transition-state theory on rev-vdW-DF2//r2SCAN+rVV10 run on (0001) facet of wurtzite-type ZnO bearing 5.6 bridging hydroxyl (OH) groups per square nanometer, MoCl5 adsorbed, supercell area 1.08 nm², p_gas = 10 Pa (remark: not checked against measurements; includes a rearrangement of the surface; the polar slab has an unscreened field) finished: log10 θ_mol,eq (fractional, non-reactive) at 250 °C = 0.0
transition-state theory on optB88-vdW//r2SCAN+rVV10 run on bare Cu(111) surface, bis(acetylacetonato)dicarbonylruthenium adsorbed on a full inhibitor layer of butanethiol (bound by BuSH → C4H9S* + ½ H2; 6.1 per nm²), supercell area 1.48 nm², p_gas = 10 Pa (remark: not checked against measurements; with estimated vibrations) finished: log10 θ_mol,eq (fractional, non-reactive) at 250 °C = -9.7
transition-state theory on optB88-vdW//r2SCAN+rVV10 run on O-covered TiN(111) (1 ML O in the sites the next N layer would occupy), 1/3 of the O carrying H, WCl5 adsorbed, supercell area 0.93 nm², p_gas = 10 Pa (remark: not checked against measurements; crowded by its periodic images; includes a surface proton's move; the adsorbed molecule is an ion) finished: log10 θ_mol,eq (fractional, non-reactive) at 250 °C = -0.8
transition-state theory on r2SCAN+rVV10 run on amorphous WO3 with 4.1 OH per nm² (a model of tungsten's native oxide), carrying the product of O-H* + Mo(MeCp)(CO)2(NO) → O-Mo(CO)2(NO)* + MeCpH, H2 adsorbed, supercell area 1.46 nm², p_gas = 10 Pa (remark: not checked against measurements; includes a rearrangement of the surface; one patch of a glass that a learned potential made; the precursor's own reaction is doubtful) finished: log10 θ_mol,eq (fractional, non-reactive) at 250 °C = -8.0
transition-state theory on r2SCAN+rVV10 run on hydroxyl-covered (-111) face of monoclinic-phase HfO2 with 2.3 singly coordinated and 2.3 bridging OH species per nm², bis(ethylcyclopentadienyl)ruthenium adsorbed on a full inhibitor layer of (dimethylamino)trimethylsilane (bound by SiMe3(NMe2) + H* → SiC3H9* + C2H7N; 3.1 per nm²), less one molecule per cell,, supercell area 1.31 nm², p_gas = 10 Pa (remark: not checked against measurements; the reference layer relaxed to a lower form; with estimated vibrations) finished: log10 θ_mol,eq (fractional, non-reactive) at 250 °C = -8.4
transition-state theory on optB88-vdW//r2SCAN+rVV10 run on 0.50 ML O/Mo(110) in the (2×1) phase (3-fold hollow sites), tricarbonyl(trimethylenemethane)ruthenium adsorbed, supercell area 1.12 nm², p_gas = 10 Pa (remark: not checked against measurements; a lower, reacted state exists) finished: log10 θ_mol,eq (fractional, non-reactive) at 250 °C = -8.4
transition-state theory on optB88-vdW//r2SCAN+rVV10 run on wurtzite CoO(0001) with 5.7 bridging OH per nm² (a model of cobalt's native oxide), MoO2Cl2 adsorbed on a full inhibitor layer of butylphosphonic acid (bound by BuPO3H2 → PC4H10O3* + H*; 2.8 per nm²), less one molecule per cell,, 1.40 nm² cell, gas at 10 Pa (remark: not checked against measurements; this method nearly closes the oxide's gap; with estimated vibrations) finished: log10 θ_mol,eq (fractional, non-reactive) at 400 °C = 0.0
transition-state theory on optB88-vdW//r2SCAN+rVV10 run on bare Ru(0001), tetrakis(dimethylamido)hafnium adsorbed on a full inhibitor layer of benzenethiol (bound by PhSH → C6H5S* + ½ H2; 1.9 per nm²), 1.57 nm² cell, gas at 10 Pa (remark: not checked against measurements; with estimated vibrations) finished: log10 θ_mol,eq (fractional, non-reactive) at 250 °C = -6.3
transition-state theory on rev-vdW-DF2//r2SCAN+rVV10 run on amorphous SiO2 dried to 1.4 free OH per nm², with strained Si atoms exposed, bis(ethylcyclopentadienyl)ruthenium adsorbed on a full inhibitor layer of aniline (bound by aniline → C6H6N* + H*; 1.4 per nm²), supercell area 1.45 nm², p_gas = 10 Pa (remark: not checked against measurements; one patch of a glass that a learned potential made; the slab has a lower form; with estimated vibrations) finished: log10 θ_mol,eq (fractional, non-reactive) at 250 °C = -7.0
transition-state theory on HSE06-D3(BJ)//r2SCAN+rVV10 run on amorphous MoO3 with 4.1 OH per nm² (a model of molybdenum's native oxide), H2O adsorbed on a full inhibitor layer of bis(dimethylamino)dimethylsilane (bound by SiMe2(NMe2)2 + H* → SiC4H12N* + C2H7N; 2.0 per nm²), 1.46 nm² cell, gas at 10 Pa (remark: r2SCAN+rVV10 missed its lab check on layers' densities and losses; one patch of a glass that a learned potential made) finished: log10 θ_mol,eq (fractional, non-reactive) at 250 °C = -5.0
transition-state theory on optB88-vdW//r2SCAN+rVV10 run on β-Si3N4(0001) with 6.0 OH and 6.0 NH per nm², carrying the product of O-H* + RuCp2 → O-Ru(C5H5)* + CpH, H2 adsorbed, supercell area 1.50 nm², p_gas = 10 Pa (remark: not checked against measurements; the slab has a lower form) finished: log10 θ_mol,eq (fractional, non-reactive) at 250 °C = -6.7
transition-state theory on r2SCAN+rVV10 run on bare W(110) surface, MoCl5 adsorbed on a full inhibitor layer of pinacolborane (bound by HBpin → BC6H12O2* + ½ H2; 2.7 per nm²), less one molecule per cell,, supercell area 1.48 nm², p_gas = 10 Pa (remark: not checked against measurements; with estimated vibrations) finished: log10 θ_mol,eq (fractional, non-reactive) at 400 °C = 0.0
transition-state theory on optB88-vdW//r2SCAN+rVV10 run on hydroxylated rutile SnO2(110), with 4.7 terminal OH and 4.7 bridging OH per nm², MoOCl4 adsorbed, supercell area 1.29 nm², p_gas = 10 Pa (remark: not checked against measurements; a lower, reacted state exists; includes a surface proton's move; sensitive to the slab's thickness) finished: log10 θ_mol,eq (fractional, non-reactive) at 250 °C = -2.9
transition-state theory on optB88-vdW//r2SCAN+rVV10 run on disordered RuO2 layer on Ru(0001), with 3.8 OH per nm² (a model of ruthenium's native oxide), bis(ethylcyclopentadienyl)ruthenium adsorbed on a full inhibitor layer of acetylacetone (enol) (bound by Hacac + OH* → C5H7O2* + H2O; 2.5 per nm²), supercell area 1.57 nm², p_gas = 10 Pa (remark: not checked against measurements; its electronic state is in doubt; one patch of a glass that a learned potential made; with estimated vibrations) finished: log10 θ_mol,eq (fractional, non-reactive) at 250 °C = -0.2
transition-state theory on optB88-vdW//r2SCAN+rVV10 run on a-Al2O3 (7.2 OH/nm²), H2 adsorbed on a full inhibitor layer of 2,2,6,6-tetramethyl-3,5-heptanedione (enol) (bound by Hthd + OH* → C11H19O2* + H2O; 1.8 per nm²), supercell area 1.11 nm², p_gas = 10 Pa (remark: r2SCAN+rVV10 missed its lab check on layers' densities and losses; one patch of a glass that a learned potential made; the slab has a lower form) finished: log10 θ_mol,eq (fractional, non-reactive) at 250 °C = -7.9
transition-state theory on optB88-vdW//r2SCAN+rVV10 run on distorted bare cubic TaN(100) surface, tricarbonyl(1,3-cyclohexadiene)ruthenium adsorbed, supercell area 1.54 nm², p_gas = 10 Pa (remark: not checked against measurements; a structure isn't fully relaxed; its electronic state is in doubt; the ideal slab's distortion is peculiar to this cell) finished: log10 θ_mol,eq (fractional, non-reactive) at 250 °C = 0.0